First-principles data

compound, space group, case, method, result
UO3, Pm-3m, -, DFT (r2SCAN), surface energy weighted by Wulff facet area fractions 0.51 J/m^2; area fraction of the dominant facet family in the Wulff shape 99 %; flatness of the equilibrium crystal shape 1; elongation of the Wulff polyhedron 1; formation energy at a particle size of 5 nm -3.136 eV/atom
Ti2VB2C2, R3m, -, DFT (r2SCAN), net spin moment 0.00 μB per atom
HfS2Cl2, P-1, (001) surface, "HSE06, with the vacuum from r2SCAN+rVV10", ionisation energy (IE) of the most stable crystal face calculated with HSE06 6.67 eV; EA (HSE06) 4.03 eV
NiZnP, Pnma, -, DFT (r2SCAN), net spin moment 0.00 μB per atom